Simulation summary

When CaMoS$_{4}$ [C2/m, No. 12] is calculated with DD-RSH-CAM, the computed fundamental gap at the DD-RSH-CAM level is 2.47 eV.